Computed values

At the MS-B86bl level, CaCd3O4 (Cmmm) shows a mean atomic volume of 14 Å³/atom.